Computed values

At the HSE06 on r2SCAN geometries level, an O atom (bonded to 3 In; 2.79 Å from the defect) at an O vacancy holding one H (charge +1; as H on metal; the missing O was bonded to 2 In and 1 Ga; nearest metals In at 2.0 Å, Ga at 2.0 Å, In at 2.1 Å, Ga at 3.0 Å and In at 3.5 Å) in low-density non-crystalline InGaZnO4 (mass density 5.24 g/cm³) (remark: such values missed their lab check; a learned potential made the glass) shows a quadrupole coupling C_Q of ¹⁷O of 4.93 MHz.